Q: What does HSE06@PBE give for zinc indium selenide (Aem2)?
A: The computed direct gap Eg,dir is 1.746 eV.
In the lab, ZnIn2Se4 (phase not stated) shows a smallest direct gap of 2.0 eV.

Q: What does DFT (PBE) give for rock-salt magnesium sulfide (+3.6% shear strain between [001] and [110])?
A: The computed direct gap Eg,dir is 3.423 eV.